First-principles data

According to HSE06, Al₅Co₂Ta (I4/mmm, no. 139) has a N(E) within ~0.2 eV of E_F of 0.103 states/eV per atom, a G_Hill of 121.2 GPa, a Hill-averaged Young's modulus of 291.0 GPa, a C11 of 323.8 GPa, a C12 of 89.33 GPa and a C13 of 87.93 GPa.

At the r2SCAN level, CaLaPTe (R3m) shows a m_h* (harmonic average over directions) of 0.417 m_0, a G_Hill of 33.56 GPa, a Hill-averaged Young's modulus of 83.30 GPa, a C11 of 99.22 GPa and a C12 of 29.89 GPa.